DFT results

| compound | space group | functional | E$_{form}$ [eV atom⁻¹] |
|---|---|---|---|
| LiGe$_{2}$SbO$_{6}$ | C2/c | r2SCAN+rVV10 | -1.83 |
| NaHg2TaF8 | P2/m | HSE06 | -2.67 |